Computed values

1. hydroxylated hexagonal La₂O₃(0001) surface at a coverage of 10.0 OH nm⁻², Al atom (in C3H7AlO; bonded to O, and to 3 O of the surface) of the adsorbed product of the step O-H* + O-AlMe(OiPr)* → (O)2Al(OiPr)* + CH4 (earlier: AlMe2(OiPr) monomer binds at O-H and loses Me as CH4), coverage = 0.83/nm2: r²SCAN+rVV10 (remark: one of several forms of this termination; the surface is metastable, as it has a lower form; the product may have lower forms) bond length Al-O 1.74 Å, shortest bond length Al-O (to the surface) 1.75 Å, longest bond length Al-O (to the surface) 1.77 Å, height above the adsorbate-free surface's top heavy atom 0.6 Å